Tl2ZnSiTe4 (I-42m), (310) surface by r2SCAN+rVV10 → E$_{surf}$ 0.4 J/m2